With r²SCAN+rVV10, we obtain for the reaction O(surface) + 2 HF(g) → 2 F(surface) + H2O(g) on initially bare rutile GeO2(110), after replacing 1.9 O per nm² by 2 F each (1.07 nm² cell) (remark: not checked against measurements; sensitive to the slab's thickness) a mean differential reaction energy over the range from zero to this coverage of -1.69 eV and a mean energy of reaction for raising the coverage from 0.9 per nm² to this value of -1.70 eV. With r²SCAN+rVV10, we obtain for the reaction GaCl3(g) → GaCl2* + Cl* (dissociative adsorption; GaCl2 goes to the N atom and Cl to the Al atom) at two top atoms that face each other across a trough (bare Al and bare N) on bare AlN(10$\bar{1}$0) (1.23 nm² cell) (remark: not checked against measurements) a pre-reaction adsorption energy, negative when bound of -3.98 eV. With PBEsol ΔSCF on r²SCAN+rVV10 geometries, we obtain for a surface O atom (bonded to 2 Ga, and to Zn of the adsorbate; 2.0 Å below the adsorbate-free surface's top heavy atom) beside the adsorbed product of the step O-ZnEt* + H2O → O-Zn(OH)* + C2H6 (earlier: ZnEt2 binds at O-H and loses Et as C2H6) on (010)-oriented β-Ga$_2$O$_3$ with a hydroxylated surface (terminal OH: 5.8 × 10¹⁴ cm⁻², bridging OH: 5.8 × 10¹⁴ cm⁻²) (coverage 0.73 per nm²) (remark: its lab check passed, but had no case like this; the product may have lower forms) an O 1s binding energy (referenced to the vacuum level of the adsorbate-free surface, calibrated to one measured line) of 535.37 eV and a ΔE$_B$(O 1s) relative to the substrate line of -0.40 eV. With r²SCAN+rVV10, we obtain for HNMe2 adsorbed on α-cristobalite SiO2(101) with 4.9 OCH3 per nm² (coverage 0.61 per nm², intact) (remark: distant slab atoms move, so it may depend on the cell's size) a net Bader charge of the adsorbate of 0.01 e and a shift in the local vacuum level above the surface upon adsorption of 0.14 eV. With optB88-vdW on rev-vdW-DF2 geometries, we obtain for an ordered monolayer of the sulfonic acid C10H5F17O3S (R-SO3H → RSO3* + ½ H2, R = 1H,1H,2H,2H-perfluorodecyl) on clean RuAl(110) surface (3.19 molecules per nm², 2 per cell) (remark: not checked against measurements; r2SCAN+rVV10's magnetism here may be an artefact) a grafting energy per molecule from the vapour onto the ungrafted surface (favourable when negative) of -2.95 eV. Calculations on the He–vacancy complex in Ta in Im$\bar{3}$m (vacancies in equilibrium, under 1 bar of He, if no compound forms) with RPBE on rescaled r²SCAN geometries (remark: not checked against measurements) yield a base-10 logarithm of the solid solubility of helium at 100 °C in atoms per matrix atom of -70.0, a base-10 logarithm of the solid solubility of helium at 400 °C in atoms per matrix atom of -41.2 and a base-10 logarithm of the solid solubility of helium at 800 °C in atoms per matrix atom of -27.8. With RPBE, we obtain for Nb diffusion in bulk hcp Ru (remark: the same calculation in r2SCAN missed its lab check) a relative energy of substitutional Nb, referenced to the most stable Nb state there of 0.00 eV and an E(Nb_Ru + V_Ru pair) − E(most stable Nb state there) of 2.54 eV. With RPBE//rev-vdW-DF2, we obtain for CHCHCHCHC on Pt(111) (remark: the same calculation in rev-vdW-DF2 missed its lab check) a formation energy relative to CH$_4$(g) and H$_2$(g) of 6.66 eV. Calculations on a short-circuited TiN(111)/Al$_{0.67}$Sc$_{0.33}$N(0001)/TiN(111) capacitor with a wurtzite film and Ti-terminated electrodes (8 cation planes thick, ordered alloy with zigzag chains of the rarer cation, rock-salt TiN strained to fit the film, single domain, with Al in place of the metal of the electrode's first plane at its top interface, polarized toward the top interface) with HSE06 band edges on the r²SCAN+rVV10 line-up (remark: this method missed its lab check; the electrode is strained by up to 5.6%) yield a φ$_{Bn}$ at the interface where P points from the electrode into the film of 1.01 eV, an E$_C$ − E$_F$ at the interface that the polarisation points towards of 1.98 eV, a hole barrier height for polarization directed away from the interface of 3.29 eV and a Schottky barrier for holes Φ$_{Bp}$ (P toward the contact) of 2.31 eV. With r²SCAN+rVV10, we obtain for P/Rh(100) (single adatom) (remark: not checked against measurements; the program warned about an electronic state) an adatom binding energy relative to the free atom (negative = bound) of -6.619 eV. Calculations on H$_3$PO$_4$ attack on a Hf(OH)$_3$-OHf(OH)$_3$ cluster representing HfO$_2$ with Hf–O bond rupture in aqueous medium (1 further explicit water, etchant at 1 mol/L, a path on which the metal first binds the new group) with ωB97M-V/SMD//B3LYP-D4 (remark: this method missed its lab check; the change with temperature is unreliable; the metal has fewer neighbors than in many solids, so may react far more easily than its film; the metal may hold too few waters; ωB97M-V's barriers on metals are below measured ones; forms with a further bridge, which can be much lower, were left out) yield a Gibbs free energy barrier at 80 °C (largest rise from the reactants or any preceding minimum, including off-path minima) of 62.2 kJ/mol, a log₁₀(k$_{TST}$/s⁻¹) per bond (80 °C, [etchant] = 1 M) of 3.7, a Gibbs free energy barrier at 160 °C (largest rise from the reactants or any preceding minimum, including off-path minima) of 66.0 kJ/mol and a log₁₀(k$_{TST}$/s⁻¹) per bond (160 °C, [etchant] = 1 M) of 5.0. With DFT-r2SCAN, we obtain for Be-doped AlP (F-43m, 7.6×10²⁰ cm⁻³, 3.12% of Al sites substituted) (periodic array of neutral dopants, at the undoped r2SCAN lattice) (remark: not checked against measurements) a spin-orbit-induced change in the band-filling energy E$_v$ − E$_F$ of the undoped host at equivalent rigid-band hole doping of 0.019 eV. With B3LYP-D4/C-PCM, we obtain for the third intermediate in the aqueous cleavage of the Si-O bond of SiF3-OTi(OH)3 (a cluster model of a silicate of Ti) by water (helped by H3PO4) (3 further explicit waters, etchant at 1 mol/L, associative path; at this point: adduct) a Si–O_LG distance (LG: leaving group) of 1.739 Å. With DD-PBE0 on HSE06 geometries, we obtain for Ba on Hf's site next to Ba on Hf's site in monoclinic HfO2 in P21/c (charge -1, spin 1/2, about C1 symmetry, nucleus: O with 1 O at 2.01 Å and 3 Hf at 2.07 to 2.28 Å, 2.01 Å from the atom with the most spin) (remark: this charge is never the stable one) an isotropic part of the ¹⁷O hyperfine tensor of -91.1 MHz, an axial component of the ¹⁷O hyperfine tensor, (A∥ − A$_{iso}$)/2 of -70.3 MHz, a quadrupolar coupling constant χ of oxygen-17 of -6.35 MHz and a ∫(ρ↑ − ρ↓) dV over the atom's Voronoi cell of 0.432 electrons. Calculations on the reaction Ga* + 3 F* + CH3OH(g) → Ga vacancy + GaF2(OCH3)(g) + HF(g) at a top Ga atom (originally bonded to 6 F) on sixfold-coordinated site on GaF$_3$(01$\bar{1}$2) (2.01 nm² cell) with ωB97M-V//r²SCAN+rVV10 (remark: r2SCAN+rVV10 missed its lab check on which materials etch) yield an overall reaction energy per atom removed of 4.59 eV. With HISS, we obtain for oxygen vacancy (V_O) in the vicinity of the Al$_2$SiO$_5$/GaN(0001) interface (3.0 Å into the amorphous Al2SiO5 from interface 1, the Ga face, (0001), of GaN against Al2SiO5, total charge +1, reaction: H in the O vacancy → the vacancy + H on a nearby anion) (remark: one path at one site in one model; the products have a lower arrangement; not checked against measurements) a reverse energy barrier of 1.00 eV and a reaction energy, ΔE of 1.23 eV.